DFT results

According to HSE06 hybrid DFT, the N<sub>O</sub>-Ga<sub>Sn</sub> associate in rutile tin(IV) oxide in P4<sub>2</sub>/mnm (charge -1, spin 1/2, about C2v symmetry, nucleus: Sn with 5 O at 2.07 to 2.09 Å and 1 N at 2.11 Å, 2.11 Å from the atom with the most spin, mean of 2 alike) (remark: the isotropic part lacks core polarization) has a smallest-magnitude ¹¹⁹Sn A-tensor principal component of 424 MHz, an A(¹¹⁹Sn) principal value (middle in magnitude) of 428 MHz and a largest-magnitude principal value of the ¹¹⁹Sn hyperfine tensor of 459 MHz.